DFT results

a-In-Zn-O (cation ratio In:Zn = 2:1), In atom (with a share of the trapped electrons; neighbours O at 2.10, 2.12 and 2.21 Å; nearest metal In at 2.85 Å; 2.49 Å from the defect) at interstitial H (charge -1; as a hydroxyl; nearest metals Zn at 2.4 Å, In at 2.5 Å, Zn at 2.6 Å, In at 2.8 Å and In at 3.1 Å) / r²SCAN (remark: a learned potential made the glass; metals trap two of the electrons, and in HSE06 such forms are almost never as stable as charge +1; includes a lasting rearrangement of the glass) / additional s electron count in the atom's sphere compared with its defect-free value: 0.14
N at the O site near the GaN(0001) interface with Al<sub>2</sub>O<sub>3</sub> on top, 4.6 Å into the amorphous Al2O3 from interface 2, the N face, (000-1), of GaN against Al2O3, at a site bonded to 3 Al / HSE06 (remark: one site in one model; this method missed its lab check) / +1/0 CTL relative to the GaN VBM: 0.96 eV / trap level (+1/0) below E<sub>C</sub> of GaN: 2.25 eV / ε(+1/0) − E<sub>VBM</sub>, a-Al<sub>2</sub>O<sub>3</sub>: 1.93 eV / (+1/0) charge transition level below the CBM of amorphous Al<sub>2</sub>O<sub>3</sub>: 3.51 eV / 0/-1 CTL relative to the GaN VBM: 1.71 eV / trap level (0/-1) below E<sub>C</sub> of GaN: 1.50 eV